Simulation summary

Mn<sub>4</sub>AuGeN<sub>2</sub> (No. 187) was studied in r²SCAN, where its number of electrons in occupied 3d states per Mn atom equals 5.4, its band center ε_3d − E<sub>F</sub> of occupied Mn states equals -3.44 eV, its number of electrons in occupied 5d states per Au atom equals 9.7, its band center ε_5d − E<sub>F</sub> of occupied Au states equals -4.88 eV, its number of electrons in occupied 4s states per Ge atom equals 1.6 and its band center ε_4s − E<sub>F</sub> of occupied Ge states equals -9.08 eV.

Ca3Si2O7 (P21/c) was studied in r²SCAN, where its number of electrons in occupied 3p states per Si atom equals 0.9, its occupied Si 3p band center relative to the valence band maximum equals -3.58 eV, its number of electrons in occupied 2p states per O atom equals 5.3 and its occupied O 2p band center relative to the valence band maximum equals -2.03 eV.